rhombohedral NdAu3Al7 in R-3c, (0001) face, outermost layer half a layer of Nd, subsurface 3 Al by r²SCAN -> outer atoms move out from slab middle (Nd) -0.09 Å